Compound  Space group  Case  Theory  Remark  Result
Au5In (110) surface  No. 10  slab thickness = 5.7 Å  HSE06  doubtful: it includes the strain energy of another functional's geometry  E_surf 0.72 J/m2
Al3B3As4Sb2  No. 156  Te_As defect (site 2 of 4), 1 of 12 replaced  LDA  doubtful: it includes the strain energy of another functional's geometry  ΔE_sub 0.84 eV
AlB2-type ZrB2  P6/mmm  Mg substituting for Zr, 1 in 8  PET-OMat-S (machine-learned potential)  -  ΔE_sub 2.88 eV
TiSnPtS6  R3  sheet, 3 layers  r2SCAN+rVV10  doubtful: the cells may differ in a second way, such as a distortion that only some of them made, so their differences needn't come from the stated change  calculated Eg (direct) 1.123 eV
PdBiSe  No. 156  neutral Se_Pd defect, 27-site supercell, all Δμ = 0 relative to the elemental phases  HSE06  doubtful: it includes the strain energy of another functional's geometry  ΔEf 1.01 eV
rock-salt YSb  Fm-3m  (001) surface, 9.2 Å film  r²SCAN  -  work function φ 3.84 eV
Y2PdGa  No. 123  -  PET-OMat-S (machine-learned potential)  -  formation enthalpy -0.75 eV per atom
TaMo3Se6Te2  No. 187  -  LDA  doubtful: the cell's symmetry or starting geometry may have kept it from a lower structure  DOS near EF (about ±0.4 eV) 0.270 states/eV per atom
Hf4NO  No. 2  -  BEEF-vdW  -  DOS near EF (about ±0.4 eV) 0.468 states/eV per atom
MgCdS2  -  (010)-oriented film, thickness of about 13 Å, with substitution of the outermost Mg by Zn  r²SCAN  -  E_vac − E_VBM 5.54 eV
Cs3KIn6  I-4m2  -  PBEsol  -  volume per atom 38.2 Å³ per atom
NbCo2 (10-10) surface  No. 194  slab thickness = 12.2 Å  PBEsol  -  DOS near EF (about ±0.2 eV) 1.499 states/eV per atom; spin polarization near the Fermi level 1.17 %; largest single-site spin moment (m_max) 0.778 μ_B
Mg2CdZnSe4  P3m1  (11-20) surface, 4.2 Å film  r2SCAN+D3(BJ)-ATM  -  EA 3.22 eV
Sn2Bi10Se9O12  Cm  far pair  HSE06  -  calculated widest band gap in the vicinity of the Fermi level 1.093 eV; calculated ε(lowest unoccupied) − ε(highest occupied) 1.093 eV
Mg3Ir2RhSn3  No. 189  -  optPBE-vdW  -  DOS near EF (about ±0.4 eV) 0.478 states/eV per atom
SiS2  No. 14  Cr_Si defect, 1 of 12 replaced  r2SCAN+D3(BJ)  -  ΔE_sub 0.94 eV